Simulation summary

Crystal  System  Functional  Shortest bond from adsorbate Mo to surface P [Å]  Shortest bond from adsorbate O to surface In [Å]  Largest change in Mo-Cl bond length on adsorption [Å]  Largest change in Mo-O bond length on adsorption [Å]
MoO2Cl2 adsorbed on bare InP(110)  coverage 0.68 per nm², intact  r2SCAN+rVV10  2.56  2.36  0.176  0.060